Within HSE06+D3(BJ), monoclinic La₄MoS₂SeTe₈ [Cm] (remark: doubtful: it includes the strain energy of another functional's geometry) is found to have a ΔH_mix relative to La₂SeSTe₄ (Amm2) and La₂MoSTe₄ (Amm2) of 3.248 meV/atom.